Measurements on WB2 (P6/mmm) find a = 3.02, c = 3.05 Å (AlB2 type). Measurements on WB2 (hexagonal) find a density of 12.75 g/cm³. Within GGA-PBEsol, AlB2-type WB2 (space group #191) is found to have a ρ_calc of 13.07 g cm⁻³, a ⟨dNN⟩ of 1.960 Å, a lattice parameter a of 3.008 Å, a unit-cell edge length c of 3.332 Å and a W-site bond length averaged over the 12 nearest neighbours of 2.406 Å.

Measurements on CsSiTe3 (monoclinic) find a density of 4.74 g/cm³ (calculated from X-ray cell). CsSiTe3 (space group #2) was studied in HSE06 hybrid DFT, where its ρ_calc equals 4.327 g cm⁻³, its ⟨dNN⟩ equals 2.776 Å, its lattice parameter a equals 7.418 Å, its b equals 7.985 Å, its unit-cell edge length c equals 8.401 Å and its average distance from the Te site to its first coordination shell equals 2.595 Å.

Within HSE06 hybrid DFT, NbV2Mn3Al6 (space group #44) is found to have a ρ_calc of 5.565 g cm⁻³, a ⟨dNN⟩ of 2.522 Å, a lattice parameter a of 4.183 Å, a b of 12.53 Å, a unit-cell edge length c of 5.937 Å and a mean interatomic distance between vanadium and its 8 nearest neighbouring atoms of 2.533 Å.

TaNi2 (space group Fd-3m) was studied in r2SCAN meta-GGA, where its ρ_calc equals 13.10 g cm⁻³, its ⟨dNN⟩ equals 2.510 Å, its lattice parameter a equals 6.714 Å and its mean interatomic distance between nickel and its 6 nearest neighbouring atoms equals 2.374 Å.

In the lab, TiGe2 (TiSi2 type, Fddd) shows a density of 6.69 g/cm³ (X-ray). TiGe2 (space group #180) was studied in r2SCAN meta-GGA, where its ρ_calc equals 6.772 g cm⁻³, its ⟨dNN⟩ equals 2.668 Å, its lattice parameter a equals 4.918 Å, its unit-cell edge length c equals 6.782 Å and its Ti-site bond length averaged over the 10 nearest neighbours equals 2.772 Å.

Experimentally, Pd (Fm-3m) has a density of 12 g/cm³ (near STP). hexagonal close-packed Pd was studied in r2SCAN meta-GGA, where its ρ_calc equals 11.73 g cm⁻³, its ⟨dNN⟩ equals 2.742 Å, its lattice parameter a equals 2.742 Å, its unit-cell edge length c equals 4.624 Å and its Pd-site bond length averaged over the 12 nearest neighbours equals 2.772 Å.

Ir2PdAl3 (space group #123) was studied in r2SCAN meta-GGA, where its ρ_calc equals 11.53 g cm⁻³, its ⟨dNN⟩ equals 2.605 Å, its lattice parameter a equals 2.928 Å, its unit-cell edge length c equals 9.611 Å and its average distance from the Al site to its first coordination shell equals 2.742 Å.

Within rVV10, NbSnSSe3 (space group #156) is found to have a ρ_calc of 5.622 g cm⁻³, a ⟨dNN⟩ of 2.679 Å, a lattice parameter a of 3.632 Å, a unit-cell edge length c of 12.43 Å and a Nb-site bond length averaged over the 6 nearest neighbours of 2.617 Å.

Sc3W2Se (space group #71) was studied in r2SCAN meta-GGA, where its ρ_calc equals 8.128 g cm⁻³, its ⟨dNN⟩ equals 2.630 Å, its lattice parameter a equals 3.011 Å, its b equals 5.039 Å, its unit-cell edge length c equals 15.66 Å and its W-site bond length averaged over the 6 nearest neighbours equals 2.888 Å.

Al6AsSb5 (space group #25) was studied in r2SCAN meta-GGA, where its ρ_calc equals 4.137 g cm⁻³, its ⟨dNN⟩ equals 2.605 Å, its lattice parameter a equals 4.312 Å, its b equals 12.95 Å, its unit-cell edge length c equals 6.079 Å and its Al-site bond length averaged over the 4 nearest neighbours equals 2.640 Å.

InTaF6 (space group #148) was studied in GGA-PBEsol, where its ρ_calc equals 3.348 g cm⁻³, its ⟨dNN⟩ equals 2.015 Å, its lattice parameter a equals 6.594 Å, its unit-cell edge length c equals 16.19 Å and its In-site bond length averaged over the 6 nearest neighbours equals 2.757 Å.

VTe4 (space group #15) was studied in r2SCAN+D3(BJ), where its ρ_calc equals 5.946 g cm⁻³, its ⟨dNN⟩ equals 2.707 Å, its lattice parameter a equals 14.56 Å, its b equals 11.92 Å, its unit-cell edge length c equals 7.580 Å and its lattice angle β of the conventional cell equals 107.5 degrees.